Calculated properties

HSE06 gives a near-interface Si_C defect in SiO2/4H-SiC(11-20) (0.5 Å into the 4H-SiC from interface 1, at a site bonded to 4 Si) (remark: one site in one model; involves a charge that breaks a bond of the interface's own) a net magnetic moment (spin only) in charge state -1 of 1 Bohr magnetons, a shortest bond length of the Si atom, to O, charge state -1 of 1.682 Å, an IAO partial charge on Si (charge state -1) of 0.30 e and a Hirshfeld spin on the main spin-bearing atom, Si, q = -1 of 0.20 Bohr magnetons.